Simulation summary

shorted FeCAP made of (001)-oriented Pca21 Hf<sub>0.5</sub>Zr<sub>0.5</sub>O<sub>2</sub> and Mo(110) electrodes, 8 cation planes thick, ordered alloy, bcc Mo strained to fit the film, abrupt single-domain model, polarization counted from cubic fluorite, with 1 O removed for each outermost cation at its top interface, polarized toward the top interface / r2SCAN+rVV10 (remark: not checked against measurements) / polarization along the film normal for the mid-film structure at zero electric field, with respect to cubic fluorite: 43.4 μC/cm2 / D (mid-film): 40.7 μC/cm2 / out-of-plane strain ε<sub>zz</sub> in the middle of the film (vs. bulk at the same in-plane lattice constants): 0.3 % / average out-of-plane polar off-centering of cations relative to anions in the bulk: 0.29 Å